{"compound": "one Cs atom on free-standing graphene with a divacancy rebuilt as three pentagons and three heptagons", "method": "RPBE on r²SCAN+rVV10 geometries", "remark": "the same calculation in r2SCAN+rVV10 missed its lab check", "binding energy (at its deepest site, against the free atom, positive if bound) [eV]": 2.17, "energy relative to the free atom (at the transition state for passing through) [eV]": 11.94, "energy relative to an adatom on the pristine sheet (at its deepest site) [eV]": -1.07, "energy relative to an adatom on the pristine sheet (at the transition state for passing through) [eV]": 13.04}
{"compound": "single Se atom on free-standing 1H-MoS2 (monolayer), two S vacancies, one per face, at the shortest possible distance", "method": "HSE06-D3(BJ) on r²SCAN+rVV10 geometries", "remark": "barely checked against measurements", "binding energy (at its deepest site, against the free atom, positive if bound) [eV]": 5.70, "energy relative to an adatom on the pristine sheet (at its deepest site) [eV]": -4.09}
{"compound": "single V atom on freestanding 1T-TiS2 monolayer with two S vacancies at nearest sites on opposite faces", "method": "HSE06+rVV10 on r²SCAN+rVV10 geometries", "remark": "the same calculation in r2SCAN+rVV10 missed its lab check; the empty opening is metastable; a lower state that displaces an atom of the sheet isn't counted", "binding energy (at its deepest site, against the free atom, positive if bound) [eV]": 4.13, "energy relative to an adatom on the pristine sheet (at its deepest site) [eV]": -0.06}
{"compound": "single N atom on free-standing graphene with a six-atom, one-ring hole whose 6 edge atoms are each terminated by one H", "method": "rev-vdW-DF2 on r²SCAN+rVV10 geometries", "remark": "barely checked against measurements; a lower state that displaces an atom of the sheet isn't counted", "binding energy (at its deepest site, against the free atom, positive if bound) [eV]": 1.82, "energy relative to ½ N2 (at its deepest site) [eV]": 3.29, "energy relative to an adatom on the pristine sheet (at its deepest site) [eV]": -1.04}
{"compound": "Cu", "space_group": "Fm-3m", "system": "Ru-Ti pair (Ru on Cu's site and Ti on Cu's site), 108-site supercell, 3.61 Å apart, on lattice sites 3.57 Å apart, sharing 4 host neighbours", "method": "RPBE on rescaled r²SCAN geometries", "remark": "the same calculation in r2SCAN missed its lab check on indium's pairs in Cu and Ag; the interaction reaches far, so further shells and periodic images may matter", "binding energy (positive if they attract) [eV]": 0.103}
{"compound": "one Sc atom on suspended single-layer 1H-WS2 with a vacancy cluster of one W plus its six nearest-neighbour S atoms", "method": "r²SCAN+rVV10", "remark": "this method missed its lab check; the empty opening is metastable", "binding energy (at its deepest site, against the free atom, positive if bound) [eV]": 7.66, "energy relative to the free atom (at the transition state for passing through) [eV]": -7.44, "energy relative to bulk Sc (at its deepest site) [eV]": -3.47, "energy relative to bulk Sc (at the transition state for passing through) [eV]": -3.25, "energy relative to an adatom on the pristine sheet (at its deepest site) [eV]": -5.79, "energy relative to an adatom on the pristine sheet (at the transition state for passing through) [eV]": -5.57}
{"compound": "NiSi", "space_group": "Pnma", "system": "C-H pair (C off-centre on a vacant Ni site and interstitial H), MnP type structure, 96-site supercell, 3.95 Å apart, sharing no host neighbours, C beside 4 Si and 1 Ni, H beside 3 Ni and 1 Si", "method": "r2SCAN", "remark": "not checked against measurements; may include binding to the vacancy beside C; the interaction reaches far, so further shells and periodic images may matter", "binding energy (positive if they attract) [eV]": 0.133}
{"compound": "single In adatom on free-standing monolayer h-BN with one B monovacancy under 4% biaxial tensile strain", "method": "RPBE on r²SCAN+rVV10 geometries", "remark": "the same calculation in r2SCAN+rVV10 missed its lab check", "binding energy (at its deepest site, against the free atom, positive if bound) [eV]": 5.30, "energy relative to the free atom (at the transition state for passing through) [eV]": -4.82, "energy relative to an adatom on the pristine sheet (at its deepest site) [eV]": -5.39, "energy relative to an adatom on the pristine sheet (at the transition state for passing through) [eV]": -4.90}
{"compound": "single N atom on free-standing 1L h-BN with a 21.8° 5–7 tilt grain boundary and B–B bonds", "system": "the two faces of the relaxed defect are inequivalent, one labelled upper", "method": "rev-vdW-DF2 on r²SCAN+rVV10 geometries", "remark": "barely checked against measurements", "binding energy (at its deepest site, against the free atom, positive if bound) [eV]": 4.66, "energy relative to ½ N2 (at its deepest site) [eV]": 0.45, "energy relative to an adatom on the pristine sheet (at its deepest site) [eV]": -4.15}
{"compound": "one Sc atom on a perfect, vacancy-free 1H-MoTe2 ML sheet (freestanding)", "method": "rev-vdW-DF2 on r²SCAN+rVV10 geometries", "remark": "the same calculation in r2SCAN+rVV10 missed its lab check; at its deepest site the atom has taken the place of one Mo, which it pushed off", "binding energy (at its deepest site, against the free atom, positive if bound) [eV]": 3.45}
{"compound": "one Nb atom on free-standing monolayer 1H-WS2 with a vacancy of one W and all its six S neighbours", "method": "rev-vdW-DF2 on r²SCAN+rVV10 geometries", "remark": "the same calculation in r2SCAN+rVV10 missed its lab check; includes a lasting relaxation of the sheet; the empty opening is metastable", "binding energy (at its deepest site, against the free atom, positive if bound) [eV]": 9.23, "energy relative to the free atom (at the transition state for passing through) [eV]": -8.98, "energy relative to an adatom on the pristine sheet (at its deepest site) [eV]": -6.82, "energy relative to an adatom on the pristine sheet (at the transition state for passing through) [eV]": -6.57}
{"compound": "one F atom on free-standing monolayer h-BN with a single B vacancy whose 3 rim atoms are replaced by O", "method": "RPBE-D3(0) on r²SCAN+rVV10 geometries", "remark": "barely checked against measurements", "binding energy (at its deepest site, against the free atom, positive if bound) [eV]": 1.88, "energy relative to ½ F2 (at its deepest site) [eV]": -0.90, "energy relative to an adatom on the pristine sheet (at its deepest site) [eV]": -0.08}
{"compound": "elemental ruthenium", "space_group": "P63/mmc, hexagonal", "system": "interstitial C paired with Mg substituting for Ru, 96-site supercell, pair separation 4.51 Å, 1 common host neighbor, C coordinated by 6 Ru", "method": "r2SCAN", "remark": "not checked against measurements; the interaction reaches far, so further shells and periodic images may matter", "binding energy (positive if they attract) [eV]": 0.080}
{"compound": "CuAl2", "space_group": "I4/mcm", "system": "Mn-N pair (Mn on Cu's site and interstitial N), θ phase structure, 96-site supercell, 5.69 Å apart, sharing no host neighbours, N beside 4 Al", "method": "PBEsol on rescaled r²SCAN geometries", "remark": "not checked against measurements; the functionals find different magnetic states", "binding energy (positive if they attract) [eV]": -0.014}
{"compound": "molybdenum", "space_group": "Im-3m, cubic", "system": "interstitial-substitutional C-P pair (P on the Mo site), 108-site supercell, pair separation 3.54 Å, 2 common host neighbors, C coordinated by 6 Mo", "method": "RPBE on rescaled r²SCAN geometries", "remark": "not checked against measurements; the interaction reaches far, so further shells and periodic images may matter", "binding energy (positive if they attract) [eV]": 0.107}
{"compound": "one Sr atom on free-standing monolayer 1H-MoTe2 with one Mo vacancy", "method": "HSE06+rVV10 on r²SCAN+rVV10 geometries", "remark": "the same calculation in r2SCAN+rVV10 missed its lab check", "binding energy (at its deepest site, against the free atom, positive if bound) [eV]": 4.36, "energy relative to the free atom (at the transition state for passing through) [eV]": -2.08, "energy relative to an adatom on the pristine sheet (at its deepest site) [eV]": -2.88, "energy relative to an adatom on the pristine sheet (at the transition state for passing through) [eV]": -0.59}
{"compound": "one Zr atom on defect-free freestanding single-layer 1T-PtSe2", "method": "rev-vdW-DF2 on r²SCAN+rVV10 geometries", "remark": "the same calculation in r2SCAN+rVV10 missed its lab check; at its deepest site the atom has taken the place of one Pt, which it pushed off", "binding energy (at its deepest site, against the free atom, positive if bound) [eV]": 7.48}
{"compound": "aluminium", "space_group": "Fm-3m, cubic", "system": "interstitial N paired with Co substituting for Al, 108-atom host supercell", "method": "r2SCAN", "remark": "not checked against measurements; may not be converged with the k-mesh", "binding energy (of the most stable configuration found, positive if they attract) [eV]": 0.022}
{"compound": "Y adatom on a free-standing 1T-SnS2 monolayer containing a single top-layer S vacancy", "method": "RPBE on r²SCAN+rVV10 geometries", "remark": "the same calculation in r2SCAN+rVV10 missed its lab check; a lower state that displaces an atom of the sheet isn't counted", "binding energy (at its deepest site, against the free atom, positive if bound) [eV]": 5.97, "energy relative to an adatom on the pristine sheet (at its deepest site) [eV]": -0.74}
{"compound": "one Sn atom on suspended single-layer 1H-WS2 with a vacancy cluster of one W plus its six nearest-neighbour S atoms", "method": "r²SCAN+rVV10", "remark": "this method missed its lab check; the empty opening is metastable", "binding energy (at its deepest site, against the free atom, positive if bound) [eV]": 7.82, "energy relative to bulk Sn (at its deepest site) [eV]": -4.43, "energy relative to an adatom on the pristine sheet (at its deepest site) [eV]": -6.81}
{"compound": "ruthenium monoaluminide", "space_group": "Pm-3m, cubic", "system": "interstitial H paired with interstitial O, CsCl structure type, 108 lattice sites, pair separation 3.12 Å, no common host nearest neighbours, H with 2 Ru and 2 Al nearest neighbours, O with 2 Al and 3 Ru", "method": "RPBE on rescaled r²SCAN geometries", "remark": "not checked against measurements", "binding energy (positive if they attract) [eV]": -0.087}
{"compound": "Pb/1H-MoTe2 free-standing monolayer with one Te2 double vacancy, both Te atoms of a column removed (one Pb atom)", "method": "RPBE on r²SCAN+rVV10 geometries", "remark": "the same calculation in r2SCAN+rVV10 missed its lab check", "binding energy (at its deepest site, against the free atom, positive if bound) [eV]": 2.23, "energy relative to the free atom (at the transition state for passing through) [eV]": -0.99, "energy relative to an adatom on the pristine sheet (at its deepest site) [eV]": -1.58, "energy relative to an adatom on the pristine sheet (at the transition state for passing through) [eV]": -0.34}
{"compound": "cobalt metal", "space_group": "Fm-3m, cubic", "system": "interstitial O paired with Ru substituting for Co, 108-site supercell, pair separation 2.03 Å, 4 common host neighbors, O coordinated by 5 Co", "method": "r2SCAN", "remark": "not checked against measurements; r2SCAN overstates cobalt's moment", "binding energy (positive if they attract) [eV]": -0.274}
{"compound": "one Se atom on free-standing graphene with a divacancy whose 4 rim atoms are replaced by O", "method": "r²SCAN+rVV10", "remark": "barely checked against measurements", "binding energy (at its deepest site, against the free atom, positive if bound) [eV]": 1.32}